[rev-vdW-DF2] bare Si(001) slab with the (2×1) reconstruction, band of the antisymmetric C-H stretch of CH3 bonded to Si (2 modes per cell) at the reacting site after the step SiH3CH3(g) → SiH2CH3* + H* (at neighbouring atoms of two dimers in one row (bare Si and bare Ge)), computational cell 2.4 nm² in area (remark: not checked against measurements; the product may have lower forms): infrared intensity I⊥ (per cell, field perpendicular to the surface plane) = 1.1 km/mol
[DFT-PBEsol] α-cristobalite SiO2(101) surface with 4.9 single silanol groups per nm², band of the rock of CH3 bonded to O (6 modes per cell) at the reacting site after the step O-H* + Hf(OMe)4 → O-Hf(OMe)3* + MeOH, computational cell 1.6 nm² in area (remark: not checked against measurements; the product may have lower forms; rough, from few k-points): integrated IR absorption intensity per cell, summed over both in-plane polarisations = 110 km/mol